LDA predicts that monoclinic TiZrSnS2Se4 [Cm] (remark: doubtful: it includes the strain energy of another functional's geometry) has an enthalpy of formation of -0.97 eV atom⁻¹.

LDA predicts that tetragonal CdY2Ag [P4/mmm] has an enthalpy of formation of -0.38 eV atom⁻¹.

HSE06 gives tetragonal V2Al [I4/mmm] an enthalpy of formation of -0.28 eV atom⁻¹.

PBEsol gives rhombohedral BaSrF2 [R-3m] an enthalpy of formation of -2.88 eV atom⁻¹.

HSE06 predicts that LiHTe [P21/m] (remark: doubtful: it includes the strain energy of another functional's geometry) has an enthalpy of formation of -0.39 eV atom⁻¹.

SevenNet-l3i5 (machine-learned potential) gives Mg2Ni3Si Laves phase an enthalpy of formation of -0.47 eV atom⁻¹.

optB86b-vdW gives InAu2Al [P4/mmm] (remark: doubtful: it includes the strain energy of another functional's geometry) an enthalpy of formation of -0.11 eV atom⁻¹.

PBEsol predicts that HfGa5 [Cmmm] has an enthalpy of formation of -0.20 eV atom⁻¹.

r2SCAN+SOC predicts that Ti4GaC2Se [P-6m2] has an enthalpy of formation of -1.05 eV atom⁻¹.

vdW-DF2 predicts that rhombohedral Ge5SSe2Te2 [R3m] has an enthalpy of formation of -0.26 eV atom⁻¹.

LDA gives tetragonal NaAgTe [P4/nmm] (remark: doubtful: it includes the strain energy of another functional's geometry) an enthalpy of formation of -0.48 eV atom⁻¹.

LDA predicts that Cu3Au3As2 [Fmmm] (remark: doubtful: it includes the strain energy of another functional's geometry) has an enthalpy of formation of 0.66 eV atom⁻¹.

r2SCAN+D4 predicts that In3GaSbAs3 [Amm2] (remark: doubtful: it includes the strain energy of another functional's geometry) has an enthalpy of formation of -0.33 eV atom⁻¹.

r2SCAN+rVV10 predicts that tetragonal YAu2Ge2 [I4/mmm] has an enthalpy of formation of -0.52 eV atom⁻¹.

r2SCAN+rVV10 gives rhombohedral zinc silicon arsenide [R3m] (remark: doubtful: it includes the strain energy of another functional's geometry) an enthalpy of formation of -0.15 eV atom⁻¹. In experiments on ZnSiAs2 (I-42d), the formation enthalpy is -92.9 kJ/mol.

HSE06 gives trigonal Ti2Nb4C3 [P-3m1] an enthalpy of formation of -0.68 eV atom⁻¹.